Calculated properties

## trigonal magnesium hexafluorogermanate (MgGeF6) (space group P-31c)
DFT-PBEsol results
remark: doubtful
harmonic average of the effective mass of holes over crystal directions: 7.402 mₑ

## HfSn2PtS8 (space group P3m1), +3.6% biaxial strain in the (0001) plane, other dimensions held
GW (G0W0 from HSE06) results
computed band-gap energy: 1.61 eV

## monoclinic aluminum orthoniobate (space group C2/m), +0.8% uniaxial deformation along [010]
DFT-PBEsol results
remark: doubtful
electron band mass: 1.27 mₑ

## monoclinic Cu2AgPt (space group P2/m)
MACE-MPA-0 (machine-learned potential) results
atomic volume: 14.6 A^3/atom

## rhombohedral CrSbF6 (space group R-3)
PBEsol+U results
net magnetization: 0.38 μB per atom

## trigonal Al9Cu4Pt2 (space group P-3m1)
DFT-HSE06 results
density of states N(E) averaged over approximately EF ± 0.4 eV: 0.195 states/eV per atom

## orthorhombic HgBa2As2 (space group Cmc2_1)
DFT-HSE06 results
unit-cell parameter a: 4.607 Å
cell length b: 17.47 Å
unit-cell edge length c: 8.112 Å
crystal density: 6.358 g cm⁻³
average nearest-neighbor distance: 2.964 Å
shortest Ba–neighbor distance in the first coordination shell: 3.202 Å

## chalcopyrite copper thiogallate
DFT-PBEsol results
remark: doubtful: two programs disagree under PBEsol
computed direct band gap: 0.842 eV
lab value: band gap 2.43 eV (chalcopyrite, direct)

## Cu4AgGa (space group Cmmm), on the lattice of Au4AgGa
DFT-HSE06 results
density of states N(E) averaged over approximately EF ± 0.2 eV: 0.282 states/eV per atom

## tetragonal InFeHf2 (space group P4/mmm)
DFT-PBEsol results
density of states N(E) averaged over approximately EF ± 0.2 eV: 0.971 states/eV per atom

## orthorhombic SiCl2F3I (space group Cmce), at p = 0.5 GPa
vdW-DF2 results
electron band mass: 1.44 mₑ

## Fe4IrCuGe2 (space group P-4m2)
DFT-PBEsol results
crystal density: 10.75 g cm⁻³
average nearest-neighbor distance: 2.536 Å
unit-cell parameter a: 3.700 Å
unit-cell edge length c: 7.048 Å
mean bond length between the Cu site and its 8 nearest neighbours: 2.530 Å

## Fe4Co3Ni (space group Pmmm)
DFT (LDA) results
net magnetization: 2.04 μB per atom

## rutile MoO2 (space group P42/mnm), +0.75% biaxial strain in the (110) plane
DFT-HSE06 results
net magnetization: 0.67 μB per atom

## hexagonal Ni7Pt (space group P-6m2), -2.4% biaxial strain parallel to (0001)
DFT-r2SCAN results
unit-cell parameter a: 4.897 Å
unit-cell edge length c: 4.210 Å
crystal density: 11.51 g cm⁻³
average nearest-neighbor distance: 2.429 Å
shortest Pt–neighbor distance in the first coordination shell: 2.448 Å
first-shell Pt bond distance (max.): 2.550 Å

## monoclinic Cu2IrNi4 (space group C2/m)
DFT-r2SCAN results
density of states N(E) averaged over approximately EF ± 0.2 eV: 1.282 states/eV per atom
GH: 92.15 GPa
aggregate Young's modulus Y (VRH): 243.2 GPa
Voigt-Reuss-Hill Poisson ratio ν_VRH: 0.320
longitudinal wave velocity of the polycrystalline aggregate: 5.470 km/s
vt (polycrystal): 2.817 km/s

## trigonal AlK2F6 (space group P-3m1), at p = 15 GPa
DFT (LDA) results
density of states N(E) averaged over approximately EF ± 0.2 eV: 1.142 states/eV per atom

## tetragonal CdMg3Ba4 (space group P4/mmm)
DFT-HSE06 results
lowest zone-centre optic mode frequency (negative when imaginary): 37.87 cm-1

## monoclinic Ge2H12Al2N2 (space group P2_1/c)
r²SCAN+rVV10 results
mean bond length between the Al site and its 2 nearest neighbours: 1.603 Å

## tetragonal Ga2Mn5Ge (space group I-4m2)
HSE12s results
remark: not the ground state
computed band-gap energy: 0.00 eV

## GeHfO3 (space group R3m)
DFT-r2SCAN results
electron band mass: 0.64 mₑ

## rhombohedral Ag3Na3As2 (space group R-3m)
DFT-PBEsol results
GH: 13.52 GPa
aggregate Young's modulus Y (VRH): 35.94 GPa
elastic stiffness c11: 65.74 GPa
elastic stiffness c12: 21.41 GPa
elastic stiffness c13: 20.31 GPa

## triclinic C14H10N4O4 (space group P-1)
DD-r²SCANH results
computed band-gap energy: 6.50 eV

## monoclinic tantalum diarsenide (TaAs2) (space group C2/m), -2% biaxial strain parallel to (001)
DFT-r2SCAN results
strain energy: 14.89 meV/atom
average in-plane stress (tensile positive): -6.703 GPa